Simulation summary

The band of the symmetric Si-O stretch of O bonded to two Si (mixed with the skeletal bend at Si bonded to C and three O; motion of the slab's own bonds; one mode per cell) at the reacting site after the step O-H* + Si(nPr)(OMe)3 → O-Si(nPr)(OMe)2* + MeOH on (101) surface of α-cristobalite SiO2 with 4.9 Q³ silanols/nm² (simulation cell of 1.6 nm²) was studied in r2SCAN+rVV10 (remark: not checked against measurements; the product may have lower forms; less sure, as it couples to atoms that were held), where its IR band intensity per simulation cell (electric field along the surface normal) equals 2.4 km/mol.
The band of the Si-H stretch of SiH bonded to Ge and two Si (one mode per cell) at the reacting site after the step SiH2Cl2(g) → SiHCl2* + H* (at the two atoms of one dimer (bare Si and bare Ge)) on bare silicon (001) surface with a 2×1 reconstruction (simulation cell of 2.4 nm²) was studied in r2SCAN+rVV10 (remark: not checked against measurements; this method's intensities are noisy on Si and Ge, and weak ones by twofold or more; the product may have lower forms), where its IR band intensity per simulation cell (electric field along the surface normal) equals 10 km/mol.